Pd$_7$SnP$_2$ (Fmmm)
functional: GGA-PBEsol
DOS within ~0.4 eV of E$_F$: 0.429 states/eV per atom

VOF (P41212), (001) surface, 6.1 Å film
functional: HSE
average nearest-neighbour interatomic distance: 1.869 Å
vertical distance between the film's topmost and bottommost nuclei: 4.738 Å
min. internuclear distance: 1.799 Å

RbSr$_2$BiO$_5$ (Immm)
functional: HSE
calculated widest band gap in the vicinity of the Fermi level: 2.796 eV
calculated energy gap between occupied and unoccupied states: 2.796 eV

La3ScSn12 (P4/mmm), neutral Sn vacancy (site 5 of 5), 32-atom cell, from the pure elements
functional: PET-OMAD-S (machine-learned potential)
defect formation energy: 0.41 eV